Computed values

formula & case & functional & defect's deepest level, from the nearer band edge [eV] \\
\hline
beta-trisilicon tetranitride & N vacancy & r²SCAN, against HSE06's band edges & 2.87 \\